r2SCAN+rVV10 shifted to the HSE06 gap gives monoclinic Na₃LiTh₂Te₆ [C2/m] a refractive index extrapolated to infinite wavelength of 2.62, an ε∞ of 6.88, a n(589 nm) of 2.98, an optical birefringence (λ → ∞) of 0.145, an optical anisotropy Δn (589 nm) of 0.242 and a photon energy hν at the 1 per micron onset of direct absorption of 2.60 eV.

r²SCAN predicts that rhombohedral Ti₂Pt₃Zn₂ [R3̄m] has an imaginary dielectric function ε2 (interband only) at 3 eV of 14 and an imaginary dielectric function ε2 (interband only) at 5 eV of 11.

r2SCAN+rVV10 gives monoclinic Na₂TlPuCl₈ [P2/m] a nearest-neighbour Tl–Cl distance of 2.50 Å, a nearest-neighbour Pu–Cl distance of 2.65 Å and a nearest-neighbour Na–Cl distance of 2.71 Å.

r2SCAN+rVV10 predicts that rhombohedral BiGaO₃ [R3̄] has a Ga 4p PDOS per atom integrated over occupied states of 0.7, an occupied Ga 4p band center relative to the valence band maximum of -3.47 eV, an O 2p PDOS per atom integrated over occupied states of 4.9 and an occupied O 2p band center relative to the valence band maximum of -2.24 eV.